Simulation summary

LDA (SIESTA, relaxed, single-ζ) gives a Σ11(113) grain boundary in Co with substitutional P at the loose site a specific resistance of 0.6379 fΩ m².
r2SCAN (our DFT code) predicts that a Σ11(113) grain boundary in Co with N in hole 1 has a specific resistance of 0.9896 fΩ m².